DFT results

At the HSE06 (partly with r2SCAN force constants) + T-matrix and Boltzmann transport level, interstitial Ni in BN in F-43m (neutral) (remark: the same calculation in r2SCAN missed its lab check; rough, as it's largely extrapolated to long waves) shows a lattice thermal conductivity at 300 K (1e21 defects/cm³) of 49.3 W/(m K).
According to PBEsol (partly with r2SCAN force constants) + T-matrix and Boltzmann transport, S<sub>As</sub> in cubic GaAs (N<sub>defect</sub> = 1e20 cm^-3, charge state +1, free-carrier scattering omitted) (remark: the same calculation in r2SCAN missed its lab check on dopants that give free carriers) has a lattice thermal conductivity at 300 K (with only the defect's mass change) of 33.2 W/(m K).